Calculated properties

Ti5Sb3S (space group P63/mcm) was studied in r²SCAN, where its CIE L* equals 75, its colour parameter a* equals 1, its b* equals 4 and its chroma in the CIE L*a*b* colour space equals 4.
Y₄SnTeSe₂ (space group P2/m) was studied in r²SCAN+rVV10, where its incompressibility equals 71 GPa.
magnesium iridium fluoride (MgIrF₆) (space group R-3) was studied in r²SCAN, where its nearest-neighbour bond length d(Ir–F) equals 1.94 angstrom and its nearest-neighbour bond length d(Mg–F) equals 1.98 angstrom.
Within r²SCAN, the Ba-Au-In compound BaAu₂In (space group P6₃/mmc) is found to have a real part of the dielectric constant at a wavelength of 633 nm of -5.1 and an absorptive part ε2 of the complex permittivity for 633 nm light of 9.0.